{"compound": "solid C8H24N4O4Si (SMILES CN(C)O[Si](ON(C)C)(ON(C)C)ON(C)C)", "system": "molecular solid, space group: P21/c, formula units per primitive cell: 4", "method": "rev-vdW-DF2", "d_avg(Si–O) [Å]": 1.663, "smallest intermolecular N–H separation [Å]": 2.47, "shortest nonbonded N...N distance between molecules [Å]": 3.15, "shortest nonbonded C...C distance between molecules [Å]": 3.38}